We ran mBEEF on Al7P2AsSb4 (space group R3m, no. 160) and found that its reciprocal of the direction-averaged inverse hole effective mass is 0.281 m_0.
We ran PET-OMAD-S (machine-learned potential) on Pt3Ti3Ge2Si (space group I-4m2, no. 119) and found that its ΔHf is -0.93 eV/atom.
When V4C3 (space group Cmmm, no. 65) is calculated with DFT (r2SCAN), the dimensionless electron–phonon coupling λel-ph is 0.494 and the electron mean free path at room temperature is 3.967 nm.
When IrFe4 (space group I4/m, no. 87) (+2% uniaxial strain along [110]) is calculated with DFT (r2SCAN), the lowest Γ-point phonon frequency excluding acoustic modes (imaginary reported as negative) is 160.6 cm⁻¹.
We ran r2SCAN+D3(BJ) on TiSTe (space group P-6m2) and found that its ρ_calc is 5.022 g/cc, its mean distance to the closest neighbouring atom is 2.615 Å, its lattice parameter a is 3.494 Å, its c-axis length is 12.98 Å and its mean bond length between the Ti site and its 6 nearest neighbours is 2.615 Å.
We ran DFT-PBEsol on BaCuTe2 (space group I-4m2) and found that its direction-averaged resistivity scaling figure of merit (ρ0λ) is 24.27 10⁻¹⁶ Ω m², its (ρλ)_ab is 35.26 10⁻¹⁶ Ω m², its bulk resistivity × MFP, c direction is 14.95 10⁻¹⁶ Ω m², its Poisson's ratio (Hill) is 0.304, its polycrystalline P-wave velocity is 3.458 km/s and its polycrystalline shear wave velocity is 1.834 km/s.
We ran r2SCAN-L on fluorite-type In2Au and found that its average DOS within approximately ±0.2 eV of the Fermi level is 0.354 states/eV per atom and its ⟨vF⟩ is 11.61 10⁵ m/s.
We ran mBJ on GeSiO4 (space group Cmmm) (at 16 GPa) and found that its theoretical direct band gap is 5.699 eV.
When Mo3Nb2 (space group R-3m, no. 166) (at 2 GPa) is calculated with TM, the average DOS within approximately ±0.2 eV of the Fermi level is 0.566 states/eV per atom.
When Ti4NiGaC2 (space group P-6m2) is calculated with DFT (LDA), the volume per atom is 12.3 A^3/atom.
When NiIrMo2 (space group P4/mmm, no. 123) is calculated with DFT-PBEsol, the lowest Γ-point phonon frequency excluding acoustic modes (imaginary reported as negative) is 146.9 cm⁻¹, the phonon-limited in-plane resistivity ρab at room temperature is 11.60 μΩ·cm, the phonon-limited resistivity along the c axis at room temperature is 17.74 μΩ·cm, the dimensionless electron–phonon coupling λel-ph is 0.443 and the electron mean free path at room temperature is 8.279 nm.
We ran r2SCAN+SOC on Ru3Nb2La (space group P4/mmm, no. 123) (+2.4% biaxial strain in the (100) plane, other dimensions held) and found that its average DOS within approximately ±0.2 eV of the Fermi level is 0.638 states/eV per atom, its total energy per atom referenced to zero strain is 23.96 meV per atom and its mean biaxial stress (tension positive) is 8.372 GPa.
We ran SG4 on Zr2HfCa3Sb6 (space group Cm, no. 8) and found that its ΔHf is -0.73 eV/atom.
When TiO2 (space group Fd-3m) is calculated with DFT (r2SCAN), the theoretical direct band gap is 2.226 eV. Experiment gives TiO2 (anatase, I41/amd) a smallest direct gap of 3.5 eV.
When Ni2Rh4Ti2B (space group I4/mmm, no. 139) is calculated with DFT (r2SCAN), the ΔHf is -0.66 eV/atom.
We ran LDA (VWN) on delta′-NbN (+0.8% uniaxial strain along [0001]) and found that its average DOS within approximately ±0.2 eV of the Fermi level is 0.211 states/eV per atom and its ⟨vF⟩ is 4.271 10⁵ m/s.
We ran PET-MAD-S 1.6 (machine-learned potential) on In2Ga3Al2P7 (space group R3m) and found that its ΔHf is -0.51 eV/atom.
We ran HSE12s on MoCu2Ni (space group P4/mmm) (remark: doubtful: a missing or small moment may come from starting with too little spin, or none; without LO-TO splitting) and found that its highest Γ-point phonon frequency is 243 cm⁻¹.
We ran DFT-PBEsol on Ga2ScN3 (space group Imm2, no. 44) (remark: doubtful) and found that its reciprocal of the direction-averaged inverse hole effective mass is 1.967 m_0.
We ran DFT-PBEsol on InCdTlBr6 (space group P312, no. 149) and found that its bulk elastic modulus is 18 GPa.
When Hf2ScN (space group Cmmm, no. 65) is calculated with hybrid DFT (HSE06), the bulk elastic modulus is 123 GPa.
When SnHf3Se6Te2 (space group P2/m, no. 10) is calculated with HSE06+D3(BJ), the volume per atom is 25.7 A^3/atom.
We ran LAK on Fe7Pd2 (space group P-31m, no. 162) (on the lattice of Co2Fe7) and found that its magnetic moment per atom is 2.13 Bohr magnetons per atom.
When Ag3ZnBa (space group I4mm, no. 107) is calculated with DFT (r2SCAN) (remark: without LO-TO splitting), the highest Γ-point phonon frequency is 155 cm⁻¹.